Calculations on HO2⁻ cleavage of the Si–N bond in SiH(OH)2–NHSiH3 (Si3N4 cluster model) in aqueous solution, without O–O bond scission (3 further explicit waters, etchant at 1 mol/L, associative path) with LC-ωPBE-D3(BJ)/SMD//B3LYP-D4 (remark: this method missed its lab check) yield a Gibbs free energy of the reactant complex relative to the separated reactants at 25 °C of -10.6 kJ mol⁻¹, a ΔG_TS1 relative to the sum of the isolated reactants (Si–O bond making, T = 25 °C) of 24.1 kJ mol⁻¹, a Gibbs free energy of the first intermediate (adduct) relative to the separated reactants at 25 °C of 11.5 kJ mol⁻¹, a Gibbs free energy of the second transition state (H transfer) relative to the separated reactants at 25 °C of 23.9 kJ mol⁻¹, a free energy of intermediate 2 (an adduct) with respect to the isolated reactants at 25 °C of 15.4 kJ mol⁻¹ and a G_rel of the 3rd TS (Si-N bond-breaking step, T = 25 °C, zero at isolated reactants) of 18.2 kJ mol⁻¹.
With ωB97M-V/SMD//B3LYP-D4, we obtain for the aqueous reaction SiF3-N(SiH3)2 + F⁻ (Si–N cleavage, SiN_x cluster model) (6 further explicit waters, etchant at 1 mol/L, associative path) (remark: this method missed its lab check) a Gibbs free energy of the reactant complex relative to the separated reactants at 25 °C of 10.9 kJ mol⁻¹, a Gibbs free energy of the first intermediate (adduct) relative to the separated reactants at 25 °C of -38.2 kJ mol⁻¹, a Gibbs free energy change ΔG on going from the separated reactants to the second TS (Si–O bond formation) at 25 °C of -15.1 kJ mol⁻¹, a free energy of intermediate 2 (an adduct) with respect to the isolated reactants at 25 °C of -31.7 kJ mol⁻¹, a ΔG(separated reactants → TS3) at 25 °C with 2 H transfers in TS3 of 10.8 kJ mol⁻¹ and a G(INT3, adduct) − G(separated reactants) at 25 °C of -41.8 kJ mol⁻¹.